Simulation summary

r2SCAN+rVV10 gives the reaction Cl(g) + H* → HCl(g) (abstraction by a radical) at a surface Si atom at a step's edge on stepped Si(001)-2x1:H surface, SB steps, no rebonding at the edge (4.73 nm² cell) (remark: not checked against measurements; an electron probably moves on adsorption; other bonds change too; the surface has already gained unpaired spins) an adsorption energy before reaction, E(adsorbed) − E(separated) of -1.89 eV.

rev-vdW-DF2//r2SCAN+rVV10 predicts that Hf(NEt2)4 adsorbed on amorphous SiO2 with 4.1 F per nm² (coverage 0.69 per nm², intact) (remark: not checked against measurements; one small patch, and a learned potential made the glass; the surface is metastable, as it has a lower form) has an adsorption energy, negative when adsorption is favourable of -1.12 eV.

r²SCAN predicts that an O atom (bonded to 1 In, 1 Ga and 1 Zn; 2.98 Å from the defect) at an O vacancy holding two H (charge +2; as one H on metal and a hydroxyl; the missing O was bonded to 3 In; nearest metals In at 1.8 Å, In at 2.5 Å, In at 2.7 Å, Zn at 3.3 Å and In at 3.5 Å) in amorphous In-Ga-Zn oxide (In:Ga:Zn = 3:1:1) (remark: such values missed their lab check; a learned potential made the glass) has a ¹⁷O QCC (C_Q) of 3.13 MHz and an asymmetry ηQ of the quadrupole coupling tensor of 0.58.

HSE06 on r2SCAN geometries gives the O atom (of those within 4 Å) whose 1s level changes most at interstitial H (charge -1) in amorphous InGaZnO4 (cooled at 270 K/ps) (remark: such values missed their lab check; a learned potential made the glass; some sites aren't minima in HSE06; some sites include a lasting rearrangement of the glass; most sites probably have a lower form) a site-averaged magnitude of C_Q for ¹⁷O coordinated to 1 In and 2 Ga (3 sites) of 5.58 MHz, a size of the quadrupole coupling C_Q of ¹⁷O (mean over the 4 sites where it's bonded to 1 In, 1 Ga and 1 Zn) of 5.87 MHz and a size of the quadrupole coupling C_Q of ¹⁷O (mean over the 4 sites where it's bonded to 1 In, 1 Ga and 2 Zn) of 2.74 MHz.

r2SCAN on r2SCAN+rVV10 geometries predicts that Hf in place of Ti at the 180° domain wall on (100) in tetragonal BaTiO3 (with a and b clamped to SrTiO3, charge 0, defect at (0.5, 0.5, 0.5) of the non-polar parent's cell, one defect per 65 Å² of wall, wall moving held flat) (remark: not checked against measurements) has an energy barrier for the domain wall to step through the defect in the easier direction of 0.173 eV, a barrier to the wall stepping through the defect in the less favourable direction of 0.173 eV, a highest overall energy barrier for domain-wall motion past the defect in the easier direction of 0.338 eV, an overall energy barrier for the domain wall to pass the defect, harder direction of 0.338 eV and a clean-wall barrier for an equal wall area of 0.312 eV.

r2SCAN+rVV10 predicts that the etch step (*O)(*Si)(*SiH)SiH + H2O2(g) → (*Si)(*SiH)SiH(OH) + *OOH (H2O2 breaking the Si-O back bond; O inserted in one of its back bonds) on (2×1)-reconstructed Si(100) surface with each dimer atom capped by a single H (1.18 nm² cell) has a ΔZPE of reaction, from isolated reactants to product of 0.03 eV.

DFT-LDA gives wurtzite-structure GaN alloyed with Sc at 41.7% cation-site occupancy, Sc atoms filling entire columns along c (stress-free, Ga28Sc20N48 cell) (remark: not checked against measurements) an ε⊥^S (static, E ⊥ c) of 11.24 and a static k value along c at fixed strain of 13.89.

PBE0-D3(BJ)/SMD//B3LYP-D4 gives the reaction In(OH)₂(H₂O)-OIn(OH)₂(H₂O) + CH3COOH (aq, In-O cleavage, In₂O₃ cluster model) (3 further explicit waters, etchant at 1 mol/L, a path on which the metal first binds the new group) (remark: this method missed its lab check; includes the metal's uptake of water; the metal may hold too few waters; forms with a further bridge, which can be much lower, were left out) a free energy of the pre-reaction complex with respect to the isolated reactants at 25 °C of -51.4 kJ/mol, a G_rel of the 1st TS (forming In–O bond, 25 °C, zero at separated reactants) of -39.3 kJ/mol, a ΔG(INT) relative to isolated reactants (bond unbroken, new metal-bound group other than H₂O, T = 25 °C) of -65.0 kJ/mol, a Gibbs energy of the second transition state relative to the separated reactants (In-O forms and In-O breaks, 25 °C) of -32.1 kJ/mol and a free energy of the product complex with respect to the isolated reactants at 25 °C of -47.0 kJ/mol.

RPBE//r2SCAN+rVV10 predicts that the reaction C2H5O* + H2 → EtOH + H* at a full inhibitor layer of ethanol (bound by EtOH → C2H5O* + ½ H2; 5.7 per nm²) on Ru (0001), bare (1.57 nm² cell) (remark: r2SCAN+rVV10 missed its lab check on layers' densities and losses; a barrierless path may exist; a higher saddle may lie on the way) has an apparent activation energy relative to the separated reactants of 0.47 eV and a largest Ea from a path minimum of 1.08 eV.

r2SCAN-D4//ωB97X-D3(BJ) predicts that the dissociative attachment process e + AlCl₂(PH₃) → Cl⁻ + AlCl(PH₃) in the gas phase (remark: not checked against measurements) has a 0 K thermochemical limit for the reaction of 0.22 eV.

rev-vdW-DF2//r2SCAN+rVV10 predicts that a full inhibitor layer of hexafluoroacetylacetone (enol) (bound by Hhfac → C5HO2F6* + ½ H2) on bare Cu(111) (1.48 nm² cell, 2.7 molecules per nm²) (remark: r2SCAN+rVV10 missed its lab check on layers' densities and losses) has a total reaction energy of the layer divided by its number of molecules of -0.42 eV and a ΔEr of re-attaching the weakest-held molecule of -0.41 eV.

r²SCAN gives Mg substituting for Ga in hexagonal gallium(III) nitride (charge -1) an average Bader charge of 4 N atoms 2.0 Å from the defect center of -1.72 e and an average Bader charge of 11 Ga atoms 3.2 Å from the defect center of 1.61 e.

r2SCAN+rVV10//rev-vdW-DF2 predicts that the elementary step C₂H₄* → 2CH₂* on the Ir(111) surface (remark: the same calculation in rev-vdW-DF2 missed its lab check) has a barrier height from the adsorbed reactant to the transition state of 1.45 eV and an apparent activation barrier, referenced to the gas-phase reactant of -0.15 eV.

rev-vdW-DF2//r2SCAN+rVV10 gives the reaction Hf(NMe2)4 → Hf(NMe2)3* + NMe2* (Hf(NMe2)4 = tetrakis(dimethylamido)hafnium) at a full inhibitor layer of ethanol (bound by EtOH + OH* → C2H5O* + H2O; 3.4 per nm²), less one molecule per cell, on Mo native oxide, modeled as a-MoO₃ with 4.1 OH/nm² (1.46 nm² cell) (remark: not checked against measurements; a structure isn't fully relaxed; its electronic state is in doubt; one patch of a glass that a learned potential made; other bonds change too) a final-state energy with products adsorbed, relative to reactants at infinite separation of -1.87 eV.

r2SCAN ΔSCF predicts that N on O's site next to interstitial H in beta-Ga2O3 in C2/m (charge 0, on the O site with 3 Ga at 1.84 to 1.94 Å, atom: Ga with 3 O at 1.83 to 1.89 Å and 1 N at 1.88 Å, 1.9 Å from the defect) (remark: such values missed their lab check, which had only other elements) has a Ga 2p core-level shift relative to the same site in the perfect crystal of -0.20 eV, a Ga 2p binding energy minus its site-averaged value in the defect-free lattice of -0.15 eV, an initial-state Ga 2p binding-energy shift with respect to the corresponding site in the pristine crystal of -0.09 eV and a final-state contribution to the Ga 2p core-level shift relative to the same site in the perfect crystal of -0.11 eV.

CCSD(T)//ωB97X-D3(BJ) gives the gas-phase dissociative electron attachment e⁻ + HNSi → NH⁻ + Si (parent molecule: iminosilylene) (remark: not checked against measurements) a 0 K thermochemical limit for the reaction of 6.18 eV.

r2SCAN+rVV10 predicts that the etch step F2(g) → 2 F (together on 1 S) (F2 breaking its F-F bond) on monolayer MoS2 (1.40 nm² cell) (remark: not checked against measurements; no saddle was found) has a ΔE‡ relative to the initial state of 0.00 eV.

optB88-vdW//rev-vdW-DF2 predicts that Al(N(CH₃)₂)3Cl* → Al(N(CH₃)₂)3* + Cl* on the Al/Ir-terminated IrAl(110) surface (remark: this method puts whole depositions too far uphill) has a ΔE_rxn (species adsorbed separately) of -0.10 eV.

r²SCAN gives S substituting for Al at the metastable form of the coincidence interface of NiAl(110) with N-terminated wurtzite AlN(000-1) (one solute atom per 0.93 nm², matched at 8:11 surface cells, rotated by 12.4°, AlN strained by 3.7% and -2.7%) (remark: not checked against measurements; an idealized interface, with no sites tried inside the AlN; the clean interface may be only metastable) an impurity segregation energy at the most favourable site with respect to a substitutional lattice site in bulk NiAl (negative = exothermic) of -2.07 eV.

ωB97M-V/SMD//B3LYP-D4 with no outer waters predicts that C₂H₄N₃⁺(aq) (singlet, protonated at ring N ×2; ligand, in any protonation state: 1,2,4-triazole) has a highest occupied orbital eigenvalue εH of -11.371 eV, a LUMO energy (may be a diffuse state) of 1.143 eV, a solvation energy from a continuum solvent model of -293.7 kJ/mol and a molecular dipole moment referenced to the center of mass of 5.11 D.

HSE06 on r2SCAN geometries gives F-43m InAs containing 5.6×10²⁰ cm⁻³ of Mg_In defects (3.12% of In sites) (periodic array of neutral dopants, at the undoped r2SCAN+rVV10 lattice, no spin-orbit coupling) (remark: not checked against measurements) an E_VBM − EF of 0.187 eV and an εc − εF of 0.622 eV.

PBEsol + Landauer transport predicts that the CsCl-type RuAl Σ3 (112)[11̄0] symmetric tilt boundary with Ag replacing Al (4.59 solute atoms per nm²) (remark: the same calculation in r2SCAN missed its lab check on pure metals' clean boundaries; a lower, rearranged form isn't counted; the solute changed the boundary's structure; may not be converged) has a segregation-induced change in GB specific resistance of 0.554 fΩ m², a specific resistance of 1.18 fΩ m², a mean electron reflection probability of 61.7 % and a Landauer conductance per unit area of 0.5243 ×10¹⁵ S/m².

DD-r2SCAN gives an O vacancy next to Si substituting for Al in corundum (aluminium oxide) (in its lowest form at each charge) (remark: not checked against measurements) a lowest principal value of the elastic dipole tensor for q = -1, EF = E_VBM (positive = expansive) of 2.6 eV, a second-largest principal value of the elastic dipole tensor Pij at q = -1 with the Fermi level at the valence band edge (positive sign for expansion) of 7.0 eV and a most positive principal value of the elastic dipole tensor for charge state -1, Fermi level pinned at the VBM (positive for an expansive defect) of 28.4 eV.

ωB97M-V//r2SCAN+rVV10 predicts that the etch step *Ga + *AsH2 + HCl(g) → *Ga-Cl + AsH3(g) (HCl turning AsH2 into AsH3; once the site has reacted with 1 HCl) on GaAs(110), with one OH on each top Ga and one H on each top As (1.35 nm² cell) (remark: not checked against measurements; a better way to the gas may need less; a surface atom is also pulled from its site; the surface is metastable, as it has a lower form) has a desorption energy (E_des) of the gas-phase product of 0.11 eV.